Calculated properties

- rhombohedral Sn2Se3 (R-3m, #166), two-dimensional structure, 1-layer slab: rVV10 calculated energy band gap 0.00 eV
- tetragonal YRhPt2 (P4/mmm, #123), neutral Y interstitial (Y_i), 32-atom host supercell: HISS (remark: doubtful: the cell, or its vacuum, may be too small for this result) near-Fermi-level density of states (DOS, window half-width ≈ 0.4 eV) 0.529 states/eV per atom